Calculated properties

compound  space group  method  remark  calculated optical gap by G0W0 and the Bethe-Salpeter equation [eV]
tetragonal hafnium germanate  #88  G0W0 with the Bethe-Salpeter equation (from r2SCAN)  estimated for the indirect exciton, with the direct one at 6.42 eV  6.31